First-principles data

Within DFT-PBEsol, monoclinic AlF2P2Sb (#10) is found to have a density of states within about 0.2 eV of the Fermi level of 0.270 states/eV per atom.